DFT results

DFT-LDA predicts that ordered WS1.75Se0.25 [P3m1, no. 156] (+1% isotropic strain within the (0001) plane) (remark: doubtful) has a conduction-band effective mass of 0.44 m_e.